Calculated properties

Crystal & Space group & Case & Method & Bulk modulus K [GPa] & observed \\
\hline
ordered CoNiSi0.5Ge1.5 & Pm, monoclinic & 1 + 1 superlattice & PET-OMat-S (machine-learned potential) & 153 & - \\
MnFeNi & I4mm, tetragonal & - & MEAM (force field) & 161 & - \\
cubic barium chloride & Fm-3m, cubic & - & PET-MAD-S 1.6 (machine-learned potential) & 31 & BaCl2 (Pnma): bulk modulus 47.2 GPa \\
In2PSb & P-4m2 & - & PET-MAD-S 1.6 (machine-learned potential) & 52 & - \\